formula; space group; system; functional; result
As8Te9; R-3m, #166; -1.5% biaxial strain in the (0001) plane; PBE+D3(BJ); cell volume per atom 25.8 A^3/atom
ZrTaSi4; C2/m, #12; -; WC; DOS within ~0.4 eV of EF 0.402 states/eV per atom